With RPBE//rev-vdW-DF2, we obtain for Al(CH3)ClI(a) → Al(CH3)I(a) + Cl(a) on Al3Sc(111)-Al/Sc a forward activation barrier from the adsorbed reactant of 0.33 eV and a transition-state energy referenced to the vapor-phase reactant of -0.75 eV.
With r2SCAN+rVV10//rev-vdW-DF2, we obtain for the reaction Ru(acac)* → Ru(CH3C(O)CC(CH3)O)* + H* on Ru/Si-terminated CsCl-type RuSi(110) (acac: acetylacetonate) (remark: the same calculation in rev-vdW-DF2 missed its lab check; the barrier may be too low, as DFT didn't follow the whole path) a forward activation barrier from the adsorbed reactant of 1.11 eV.
With r2SCAN+rVV10//rev-vdW-DF2, we obtain for the dissociation of adsorbed HCN into adsorbed CH and N on Hf/N-terminated HfN(100) (remark: the same calculation in rev-vdW-DF2 missed its lab check; the program warned about an electronic state; a much lower path may exist) a forward activation barrier from the adsorbed reactant of 2.50 eV and a transition-state energy referenced to the vapor-phase reactant of 0.28 eV.
With RPBE//rev-vdW-DF2, we obtain for the reaction cyclo[CCHCHCHCH]* → CHCHCHCHC* on Ni/Si-terminated NiSi(010) (axes b < a < c) a forward activation barrier from the adsorbed reactant of 1.58 eV.
With optB88-vdW//rev-vdW-DF2, we obtain for the CH3CHO* → CH3CO* + H* step on the Si-terminated IrSi(011) slab (axes b < a < c) (remark: the same calculation in rev-vdW-DF2 missed its lab check) a forward activation barrier from the adsorbed reactant of 0.60 eV and a transition-state energy referenced to the vapor-phase reactant of -1.04 eV.
With rev-vdW-DF2, we obtain for the bond scission of adsorbed Al(CH3)2Cl2 that gives Al(CH3)Cl2* and CH3* on the Al-terminated (100) surface of RuAl (remark: this method missed its lab check) a forward activation barrier from the adsorbed reactant of 0.39 eV.
With r2SCAN+rVV10//rev-vdW-DF2, we obtain for CH2CH2OH(a) → CHCH2OH(a) + H(a) on the Ir(111) facet (remark: the same calculation in rev-vdW-DF2 missed its lab check) a forward activation barrier from the adsorbed reactant of 0.40 eV.
Calculations on PF2* → PF* + F* on the Si-terminated (10-11) surface of hexagonal MoSi2 with rev-vdW-DF2 (remark: this method missed its lab check; the surface itself rearranges) yield a forward activation barrier from the adsorbed reactant of 0.63 eV.
Calculations on the reaction Ru(tmm)(CO)2* → Ru(CO)2* + tmm* on Ru(0001) precovered with 9.8 O per nm² (1.02 nm² cell, tmm: trimethylenemethane) with r2SCAN+rVV10//rev-vdW-DF2 (remark: the same calculation in rev-vdW-DF2 missed its lab check on clean surfaces' barriers; the layer rearranges into a higher form than its reference, and a lower one may exist; the barrier may be too low, as DFT didn't follow the whole path; DFT didn't follow the whole path) yield a forward activation barrier from the adsorbed reactant of 3.23 eV, an activation barrier for the back reaction starting from separately adsorbed products of 4.00 eV and a coverage-induced shift of the transition-state energy from its clean-surface value, both relative to the gas phase of 4.30 eV.
With r2SCAN+rVV10//rev-vdW-DF2, we obtain for the reaction cyclo[CCCHCHCH]* → CHCHCCCH* on Co/Si-terminated CoSi(100) (remark: the same calculation in rev-vdW-DF2 missed its lab check; the saddle has no imaginary mode on a rigid slab; the slab's lower magnetic state isn't used) a forward activation barrier from the adsorbed reactant of 1.30 eV.
With RPBE//rev-vdW-DF2, we obtain for conversion of the ring species cyclo[CH(CH3)CH2CH2CH2CH2]* to cyclo[C(CH3)CH2CH2CH2CH2]* with release of H* onto Rh(111) (remark: the reactant is unbound in this method, so this means little) a forward activation barrier from the adsorbed reactant of 1.19 eV.
Calculations on the reaction cyclo[CH(SiH)CHCHCHCH]* → cyclo[CH(Si)CHCHCHCH]* + H* on Si-terminated CoSi2(111) with rev-vdW-DF2 (remark: this method missed its lab check) yield a forward activation barrier from the adsorbed reactant of 0.88 eV.
Calculations on the reaction Ti(CH3)F3* → TiF3* + CH3* on Al-terminated γ-TiAl(110) with optB88-vdW//rev-vdW-DF2 (remark: the same calculation in rev-vdW-DF2 missed its lab check) yield a forward activation barrier from the adsorbed reactant of 1.01 eV.
Calculations on the dissociation of adsorbed SiH3SiH2SiH2 to adsorbed SiH2SiH2 and SiH3 on Si-terminated TiSi(210) (lattice constants b < c < a) with rev-vdW-DF2 (remark: this method missed its lab check; an adsorbate has partly split) yield a forward activation barrier from the adsorbed reactant of 0.57 eV.
With rev-vdW-DF2, we obtain for CH3NCH2(a) → CH3NCH(a) + H(a) on the Cu(111) facet (remark: this method missed its lab check) a forward activation barrier from the adsorbed reactant of 1.07 eV and a transition-state energy referenced to the vapor-phase reactant of 0.29 eV.
Calculations on the surface reaction CHNH2* → CHNH* + H* on the Ni-terminated δ-Ni2Si(100) surface (axes b < a < c) with RPBE//rev-vdW-DF2 yield a forward activation barrier from the adsorbed reactant of 0.84 eV.